Calculated properties

Calculations on AgCu$_2$Al$_4$ (I4/mmm, tetragonal) with HSE06 yield a computed electronic band gap of 0.0 eV.